Computed values

GeHLaMg (P4/nmm) by DFT (r2SCAN) -> ⟨q_Bader⟩(La) 1.61 e, ⟨q_Bader⟩(Mg) 1.50 e, ⟨q_Bader⟩(Ge) -2.44 e, ⟨q_Bader⟩(H) -0.67 e
C3Fe3Ti2V4 (C2/c) by DFT (r2SCAN) -> ⟨q_Bader⟩(Ti) 1.52 e, ⟨q_Bader⟩(V) 1.13 e, ⟨q_Bader⟩(Fe) -0.72 e, ⟨q_Bader⟩(C) -1.80 e
GdYPBr2 (P3m1) by r2SCAN+rVV10 -> ⟨q_Bader⟩(Gd) 1.69 e, ⟨q_Bader⟩(Y) 1.82 e, ⟨q_Bader⟩(P) -2.01 e, ⟨q_Bader⟩(Br) -0.75 e
CsLi6NbO6 (R-3m) by DFT (r2SCAN) -> ⟨q_Bader⟩(Cs) 0.74 e, ⟨q_Bader⟩(Li) 0.88 e, ⟨q_Bader⟩(Nb) 2.85 e, ⟨q_Bader⟩(O) -1.48 e
CdZn4Te4S (Imm2) by r2SCAN+rVV10 -> ⟨q_Bader⟩(Cd) 0.77 e, ⟨q_Bader⟩(Zn) 0.64 e, ⟨q_Bader⟩(Te) -0.60 e, ⟨q_Bader⟩(S) -0.94 e
CrVO4-type O4PTl by DFT (r2SCAN) -> ⟨q_Bader⟩(Tl) 1.84 e, ⟨q_Bader⟩(P) 3.87 e, ⟨q_Bader⟩(O) -1.43 e
Sc5MgZr4 (P4/mmm) by DFT (r2SCAN) -> ⟨q_Bader⟩(Sc) 1.02 e, ⟨q_Bader⟩(Mg) -0.54 e, ⟨q_Bader⟩(Zr) -1.14 e
VCoGa2 (P4/mmm) by DFT (r2SCAN) -> ⟨q_Bader⟩(V) 0.64 e, ⟨q_Bader⟩(Co) -0.36 e, ⟨q_Bader⟩(Ga) -0.14 e
Ca4PtAg3 (P4/mmm) by DFT (r2SCAN) -> ⟨q_Bader⟩(Ca) 1.34 e, ⟨q_Bader⟩(Pt) -1.66 e, ⟨q_Bader⟩(Ag) -1.24 e
Pt12Ga3Sb (P4/mmm) by DFT (r2SCAN) -> ⟨q_Bader⟩(Pt) -0.34 e, ⟨q_Bader⟩(Ga) 0.99 e, ⟨q_Bader⟩(Sb) 1.10 e
Sc7Ir2Se2 (Imm2) by DFT (r2SCAN) -> ⟨q_Bader⟩(Sc) 1.40 e, ⟨q_Bader⟩(Ir) -3.27 e, ⟨q_Bader⟩(Se) -1.63 e
F5RbSbTl (Cmcm) by DFT (r2SCAN) -> ⟨q_Bader⟩(Rb) 0.91 e, ⟨q_Bader⟩(Tl) 0.89 e, ⟨q_Bader⟩(Sb) 2.18 e, ⟨q_Bader⟩(F) -0.80 e
Pd12Cu6Te (R-3) by DFT (r2SCAN) -> ⟨q_Bader⟩(Pd) -0.17 e, ⟨q_Bader⟩(Cu) 0.26 e, ⟨q_Bader⟩(Te) 0.46 e
Ba2AgZn4Ga3 (P-4m2) by DFT (r2SCAN) -> ⟨q_Bader⟩(Ba) 1.23 e, ⟨q_Bader⟩(Ag) -0.43 e, ⟨q_Bader⟩(Zn) -0.18 e, ⟨q_Bader⟩(Ga) -0.43 e
AuPt4U (F-43m) by DFT (r2SCAN) -> ⟨q_Bader⟩(U) 1.92 e, ⟨q_Bader⟩(Pt) -0.41 e, ⟨q_Bader⟩(Au) -0.27 e
MoO8P2Sn (C2/m) by r2SCAN+U -> ⟨q_Bader⟩(Sn) 1.62 e, ⟨q_Bader⟩(Mo) 2.50 e, ⟨q_Bader⟩(P) 3.88 e, ⟨q_Bader⟩(O) -1.48 e